Computed values

Compound	Symmetry	Functional	Result
MgRhSn3	C2/m	r²SCAN	ε″ (interband, 0.5 eV) 65; ε″ (interband, 0.75 eV) 50; ε″ (interband, 1 eV) 50; ε″ (interband, 1.25 eV) 38; ε″ (interband, 1.5 eV) 28; ε″ (interband, 2 eV) 25
rhombohedral Sc₈CO₃N₃	R3̄m	r²SCAN	ε″ (interband, 0.5 eV) 40; ε″ (interband, 0.75 eV) 7.8; ε″ (interband, 1 eV) 5.5; ε″ (interband, 1.25 eV) 9.0; ε″ (interband, 1.5 eV) 7.4; ε″ (interband, 2 eV) 4.9
Cu6Au2Ga	C2/m	r²SCAN	ε″ (interband, 3 eV) 8.0; ε″ (interband, 5 eV) 5.2
Mg3PdGa	Pmmn	r²SCAN	ε″ (interband, 3 eV) 7.5; ε″ (interband, 5 eV) 3.2
K3NaOs2O9	P63/mmc	r²SCAN	ε″ (interband, 0.5 eV) 12; ε″ (interband, 0.75 eV) 6.1; ε″ (interband, 1 eV) 1.6; ε″ (interband, 1.25 eV) 0.12; ε″ (interband, 1.5 eV) 0.31; ε″ (interband, 2 eV) 0.15
TiZn13	C2/m	r²SCAN	ε″ (interband, 3 eV) 20; ε″ (interband, 5 eV) 3.8
PdPt2B	Imma	r²SCAN	ε″ (interband, 3 eV) 13; ε″ (interband, 5 eV) 8.0
tetragonal Rh₂WO₆	P4₂/mnm	r²SCAN	ε″ (interband, 3 eV) 7.0; ε″ (interband, 5 eV) 7.2
tetragonal Mg₃Rh₄Sn	P4/mmm	r²SCAN	ε″ (interband, 3 eV) 9.9; ε″ (interband, 5 eV) 7.5
L12 La₃In	Pm3̄m	r²SCAN	ε″ (interband, 0.5 eV) 54; ε″ (interband, 0.75 eV) 47; ε″ (interband, 1 eV) 43; ε″ (interband, 1.25 eV) 40; ε″ (interband, 1.5 eV) 36; ε″ (interband, 2 eV) 23
Sr2Au4SnSb3	P-4m2	r²SCAN+rVV10	ε″ (interband, 0.5 eV) 71; ε″ (interband, 0.75 eV) 26; ε″ (interband, 1 eV) 15; ε″ (interband, 1.25 eV) 16; ε″ (interband, 1.5 eV) 12; ε″ (interband, 2 eV) 17
orthorhombic SmPd₂Ga	Pnma	r²SCAN	ε″ (interband, 3 eV) 12; ε″ (interband, 5 eV) 6.1